Simulation summary

Q: What does rev-vdW-DF2 give for ligand dissociation Ru(CH3C(CH)C(CH2)CH3)(CO)3* → Ru(CO)3* + CH3C(CH)C(CH2)CH3* on the (0001) facet of Ru?
A: The TS Ru···C distance (bond cleavage) is 2.80 angstrom, the modulus of the imaginary harmonic frequency of the transition structure on a rigid slab is 30 cm-1, the net adsorbate charge at the transition state from Bader analysis is -0.78 e and the E_ZPE(TS) − E_ZPE(IS) is 0.01 eV.